According to rSCAN, ZrAg2Cs2S4 [C222] has a theoretical E_gap of 2.51 eV. According to HSE, Fe5Hf [F-43m] (uniaxial [110] strain of +3.6%) has a theoretical E_gap of 0.00 eV. At the HSE06+D3(BJ) level, SnTiZrTe6 [P3m1] shows a cell volume per atom of 27.4 Å³ per atom. According to DFT-LDA, ZrCs2Br3Cl3 [P1] (remark: doubtful) has a directionally averaged hole effective mass (harmonic mean) of 1.410 mₑ. According to PET-OMAD-S (machine-learned potential), AlCu2 [P2_1/m] has a cell volume per atom of 12.4 Å³ per atom. At the GGA-PBEsol level, Cd3Zn2Te5 [R3m] (+3% uniaxial strain along [11-20]) shows a strain energy of 3.908 meV atom⁻¹ and a uniaxial tensile stress (negative in compression) of 1.310 GPa. According to r²SCAN, Sn2Cd3Te5 [C2/m] (remark: without LO-TO splitting) has a highest phonon wavenumber at q = 0 (without LO–TO splitting) of 118 cm⁻¹. According to HSE, CsBeAs [C2/m] has a theoretical E_g (direct) of 2.370 eV. According to HSE, Zn4NiSc [P-6m2] has a N(E) within ~0.2 eV of E_F of 0.341 states/eV per atom. According to rMS-RPBEl, AlVO2 [R-3m] (remark: doubtful: the cells may be in different spin or electronic states, so their differences needn't come from the stated change) has a cell volume per atom of 10.6 Å³ per atom. At the r²SCAN level, beta-Ti3Au [Pm-3n] shows a N(E) within ~0.2 eV of E_F of 0.896 states/eV per atom, a Hill shear modulus of 77.23 GPa, a Young's modulus E in the Hill approximation of 197.6 GPa, an elastic constant C11 of 270.4 GPa, an elastic constant C12 of 88.99 GPa and an elastic constant C44 of 69.35 GPa. At the DFT-LDA level, In4B2As3Sb3 [P3m1] (on the lattice of Ga4B2As3Sb3) shows a N(E) within ~0.4 eV of E_F of 0.215 states/eV per atom.